According to DFT-LDA, an ultrathin sheet of α-germanium selenide (2 layers) (remark: doubtful) has a cleaving energy of 0.43 J/m^2.
At the MACE-MPA-0 (machine-learned potential) level, the (001) surface of GaAl<sub>4</sub> (C2/m) (6.1 Å film) shows a γ<sub>surf</sub> of 0.98 J/m^2.